DFT results

Formula  Space group  Method  Remark  Energy of formation [eV per atom]
BaNi2Si (barium nickel silicide)  No. 59  r2SCAN+rVV10  -  -0.47
YScCu2O4 (yttrium scandium copper oxide)  No. 164  GGA-PBEsol  -  -2.38
In7NP6  No. 160  DFT-LDA  doubtful: it includes the strain energy of another functional's geometry  -0.13
Pb3S2Se  P-3m1  DFT-LDA  -  -0.59
intermetallic CoPt2Fe2  No. 107  rev-vdW-DF2  doubtful: it includes the strain energy of another functional's geometry  -0.11
Ag2GeSeTe3Zn  No. 8  PET-MAD-S 1.6 (machine-learned potential)  -  -0.25
KLiNb2O6 (potassium lithium niobium oxide)  No. 160  r²SCAN  -  -2.73
STeTi  No. 12  rVV10  -  -1.03